Simulation summary

Crystal; Space group; Method; Crystal elongation from the Wulff construction; Flatness of the crystal's equilibrium form; Fraction of the Wulff shape covered by the predominant {hkl} family [%]; ⟨γ⟩_Wulff [J m-2]; Formation energy of a 5 nm nanoparticle [eV per atom]; Sphericity of the Wulff shape
Ti₅Si₄; P4₁2₁2; r²SCAN; 1.06; 1; 24; 2.136; -0.572; 0.97
Mg15Zn; P-6m2; r²SCAN; 1; 1.05; 40; 0.69; 0.124; 0.94